{"compound": "L12 InMg3", "system": "single-crystalline, (111) top surface, I ∥ [10-1], specularity parameter p = 0 at all surfaces", "method": "r²SCAN + a Boltzmann size-effect model", "remark": "not checked against measurements; its bulk resistivity comes from a calculation that missed its lab check", "thin-film resistivity at 295 K and 5 nm thickness [uOhm cm]": 14.1, "thin-film resistivity at 295 K and 10 nm thickness [uOhm cm]": 10.4, "thin-film resistivity at 295 K and 20 nm thickness [uOhm cm]": 8.33}